Calculated properties

When monoclinic VCaRbI₄Cl₂ in C2 is calculated with PBEsol, the largest spin moment on one atom is 1.911 μB and the energy of mixing from RbCaVCl6 and RbCaVI6 in the P312 structure is -3.067 meV/atom.
We ran r2SCAN on a neutral Osᵢ center in cubic OsSr₂H₆ in Fm3̄m (72-atom cell) (remark: doubtful) and found that its largest spin moment on one atom is 0.746 μB.